Within HSE06, tetragonal Mg₂SnSiAs₄ [I-4, tetragonal] ((100) in-plane biaxial strain of +1%) is found to have an onset of strong absorption (10 per μm) of 2.594 eV, a reflectance at 589 nm of 30.31 %, a refractive index at 589 nm of 3.442, an extinction coefficient at 589 nm of 0.162, a refractive index at 193 nm of 1.784 and an extinction coefficient at 193 nm of 2.369.
tetragonal BeO (beryllia) [P4₂/mnm, tetragonal] ((100) in-plane biaxial strain of +3%) was studied in PBEsol, where its onset of strong absorption (10 per μm) equals 7.440 eV, its reflectance at 589 nm equals 7.611 %, its refractive index at 589 nm equals 1.762, its extinction coefficient at 589 nm equals 0.000, its refractive index at 193 nm equals 1.995 and its extinction coefficient at 193 nm equals 0.000. In experiments on unstrained BeO (hexagonal, P63mc), the refractive index is 1.72 (at 589 nm).
Within HSE06, trigonal CsKGe₂Sb₂ [P3m1, trigonal] (lattice parameters set to CsKGe₂As₂ values) is found to have an onset of strong absorption (10 per μm) of 2.198 eV, a reflectance at 589 nm of 35.90 %, a refractive index at 589 nm of 3.952, an extinction coefficient at 589 nm of 0.376, a refractive index at 193 nm of 1.065 and an extinction coefficient at 193 nm of 2.097.
tetragonal CHN [I4mm, tetragonal] (under 2 GPa) was studied in DD-PBE0, where its onset of strong absorption (10 per μm) equals 10.52 eV, its reflectance at 589 nm equals 4.435 %, its refractive index at 589 nm equals 1.534, its extinction coefficient at 589 nm equals 0.000, its refractive index at 193 nm equals 1.635 and its extinction coefficient at 193 nm equals 0.000.
Within DD-r2SCANH, trigonal Mg₄PbSiO₈ [P3m1, trigonal] is found to have an onset of strong absorption (10 per μm) of 5.386 eV, a reflectance at 589 nm of 7.088 %, a refractive index at 589 nm of 1.726, an extinction coefficient at 589 nm of 0.000, a refractive index at 193 nm of 1.925 and an extinction coefficient at 193 nm of 0.881.
Within TASK, rhombohedral BaLi₄Sb₂ [R-3m, rhombohedral] ([0001], [11-20] shear strain component = +6.75%) is found to have an onset of strong absorption (10 per μm) of 2.620 eV, a reflectance at 589 nm of 23.61 %, a refractive index at 589 nm of 2.890, an extinction coefficient at 589 nm of 0.000, a refractive index at 193 nm of 1.518 and an extinction coefficient at 193 nm of 2.171.
Within DSH, normal spinel magnesium aluminum oxide (uniaxial strain ε = -0.75% along [111]) (remark: doubtful: the k-mesh, or the interpolation on it, may be too coarse) is found to have an onset of strong absorption (10 per μm) of 9.237 eV.
PbNb2O6 [Pmma] was studied in GAM, where its onset of strong absorption (10 per μm) equals 2.701 eV, its reflectance at 589 nm equals 23.97 %, its refractive index at 589 nm equals 2.918, its extinction coefficient at 589 nm equals 0.000, its refractive index at 193 nm equals 1.674 and its extinction coefficient at 193 nm equals 1.094. When PbNb2O6 (changbaiite, R3m) is measured, the refractive index is 2.476 (at 589 nm, along c).
Within r2SCAN, rhombohedral Sr₂AgO₂Br [R-3m, rhombohedral] is found to have an onset of strong absorption (10 per μm) of 3.574 eV, a reflectance at 589 nm of 11.83 %, a refractive index at 589 nm of 2.048, an extinction coefficient at 589 nm of 0.000, a refractive index at 193 nm of 1.872 and an extinction coefficient at 193 nm of 0.397.
Within GW (G₀W₀@PBEsol), Mg2SeS [Pmc21] is found to have an onset of strong absorption (10 per μm) of 5.590 eV, a reflectance at 589 nm of 11.70 %, a refractive index at 589 nm of 2.040, an extinction coefficient at 589 nm of 0.000, a refractive index at 193 nm of 3.115 and an extinction coefficient at 193 nm of 1.056.
Within r2SCAN, orthorhombic Pb₃GeS₂Se₂ [Cmmm, orthorhombic] is found to have an onset of strong absorption (10 per μm) of 1.488 eV, a reflectance at 589 nm of 51.05 %, a refractive index at 589 nm of 5.398, an extinction coefficient at 589 nm of 1.783, a refractive index at 193 nm of 0.802 and an extinction coefficient at 193 nm of 1.614.
monoclinic InGaB₂As₄ [Cm, monoclinic] was studied in r2SCAN, where its onset of strong absorption (10 per μm) equals 2.265 eV, its reflectance at 589 nm equals 36.51 %, its refractive index at 589 nm equals 4.027, its extinction coefficient at 589 nm equals 0.314, its refractive index at 193 nm equals 1.538 and its extinction coefficient at 193 nm equals 2.871.